Crystal & Space group & Theory & Result \\
\hline
ilmenite-type CuVO$_3$ & R$\bar{3}$ & r²SCAN+rVV10 & lowest optical vibration at Γ 128 cm⁻¹; highest vibration at Γ, with the longitudinal shift 712 cm⁻¹ \\
CoGa2O4 & Fd-3m & r²SCAN+U & lowest optical vibration at Γ 134 cm⁻¹ \\
monoclinic SiPN$_3$ & P2$_1$ & r²SCAN+rVV10 & lowest optical vibration at Γ 242 cm⁻¹; highest vibration at Γ, with the longitudinal shift 1480 cm⁻¹ \\
AlB2-type ScB$_2$ & P6/mmm & DFT (r2SCAN) & lowest optical vibration at Γ 419 cm⁻¹; highest vibration at Γ, without the longitudinal shift 759 cm⁻¹ \\